First-principles data

Within r2SCAN+rVV10, the W/o-Hf₀.₅Zr₀.₅O₂/W stack in short circuit ((001)-oriented Pca2_1 film, (110)-oriented metal) (8 cation planes thick, ordered alloy, bcc W strained to fit the film, abrupt single-domain model, polarization counted from cubic fluorite, polarized from bottom to top, with one added O atom in the bottom electrode, one per 79 Å², neutral cell, planes counted from the interface that the polarization points away from) (remark: not checked against measurements; the added atom left the layer that it was put in) is found to have a layer-resolved density of states at EF for cation layer 7 of 0.0080 per eV per cation and a layer-resolved density of states at EF for cation layer 8 of 0.21 per eV per cation.

Within r2SCAN+rVV10, a parallel-plate capacitor of wurtzite-type AlN(0001) with both Cr(001) plates grounded (8 cation planes thick, bcc Cr strained to fit the film, abrupt single-domain model, planes counted from the interface that the polarization points away from) (remark: not checked against measurements) is found to have a layer-resolved density of states at EF for cation layer 7 of 0.0053 per eV per cation and a layer-resolved density of states at EF for cation layer 8 of 0.017 per eV per cation.

Within r2SCAN+rVV10, a shorted capacitor of wurtzite Al0.67Sc0.33N (0001) between Al(111) electrodes (8 cation planes thick, ordered alloy with zigzag chains of the rarer cation, fcc Al strained to fit the film, abrupt single-domain model, polarized from bottom to top, with one N vacancy in the outermost layer at the bottom interface, one per 55 Å², neutral cell, planes counted from the interface that the polarization points away from) (remark: not checked against measurements; an electrode reconstructed) is found to have a layer-resolved density of states at EF for cation layer 7 of 0.0077 per eV per cation and a layer-resolved density of states at EF for cation layer 8 of 0.056 per eV per cation.